Calculated properties

Formula & Case & Functional & Remark & E_ads − E_ads(clean surface), positive if weaker [eV] \\
\hline
O adatom on the Ru(0001) surface with an initial O areal density of 7.5 nm⁻² & 1.59 nm² cell & RPBE//rev-vdW-DF2 & the same calculation in rev-vdW-DF2 missed its lab check on clean surfaces; the clean surface's cell may differ in width & 0.67 \\
HI adsorbed on Mo(110) precovered with 10.7 O per nm² & 1.12 nm² cell & rev-vdW-DF2 & this method missed its lab check on clean surfaces; an adsorbed state may be short-lived; the layer has a lower arrangement that the search missed & 0.07 \\